the bands' velocities (r²SCAN, with PBEsol's spin-orbit correction) run on Hf4InGaC2 (P-6m2), spin-orbit: if heavy finished: plasma frequency (r2SCAN, with any SOC correction) = 4.07 eV
PET-MAD, anharmonic (SCPH), on a structure that the potential relaxed and DFT didn't run on Ca2Cu9Au (Immm), temperature: 300 finished: static ω_min in the supercell (SCPH, ML potential, T = 300 K) = 46 cm⁻¹, lowest static phonon frequency among unit-cell-doubling modes at 300 K from SCPH using a machine-learning interatomic potential = 54 cm⁻¹, anharmonicity score σ^A with quantum zero-point fluctuations at 300 K from SCPH using an MLIP = 0.24, vibrational contribution to the free energy at 300 K by SCPH with a machine-learned force field (MLFF) = -28.2 meV atom⁻¹, lowest temperature of dynamical stability from SCPH with an MLIP = 0.0 K, anharmonicity measure σ^A at 300 K without zero-point motion (SCPH, machine-learned potential) = 0.24